{"compound": "hexagonal CuS", "system": "point defect Se_S (5-fold site), sublattice concentration 1/18", "method": "PBEsol", "density of states N(E) averaged over approximately EF ± 0.4 eV [states/eV per atom]": 0.307}
{"compound": "rhombohedral PbSnI6", "space_group": "No. 146", "method": "MACE-MPA-0+D3(BJ) (machine-learned potential)", "remark": "without LO-TO splitting", "highest Γ-point phonon frequency [cm^-1]": 150}
{"compound": "monoclinic MoWTe4", "space_group": "No. 12", "system": "two-dimensional crystal, 4 ML", "method": "PBE0@PBE", "computed band gap Eg [eV]": 1.93}
{"compound": "hexagonal ZrCl3", "space_group": "No. 193", "system": "vanadium on the Zr site, sublattice concentration 1/6", "method": "PBE+D3(BJ)", "unit cell dimension a [Å]": 6.277, "c-axis length [Å]": 5.987, "avg. dopant–NN distance (6 neighbors) [Å]": 2.456, "per-atom volume change ΔV/V0 [%]": -1.118}
{"compound": "rhombohedral Ga2O3", "space_group": "No. 148", "expt.": "Ga2O3 (C2/m): band gap 4.9 eV (direct)", "method": "HSE06@PBE", "computed band gap Eg [eV]": 3.97}
{"compound": "orthorhombic In2O3 (010)", "space_group": "No. 60", "system": "film thickness 11.1 Å", "method": "PBEsol", "average nearest-neighbour interatomic distance [Å]": 2.117, "extent of the slab's atomic coordinates along the surface normal [Å]": 10.55, "shortest interatomic distance [Å]": 2.022}
{"compound": "monoclinic Rb2N2O3Se3", "space_group": "No. 6", "method": "AM05", "computed band gap Eg [eV]": 1.21}
{"compound": "BiSb3Se6", "system": "point defect Cd_Sb (site 1 of 3) in a sheet, sublattice concentration 1/6", "method": "MACE-MPA-0 (machine-learned potential)", "substitutional energy [eV]": -0.51}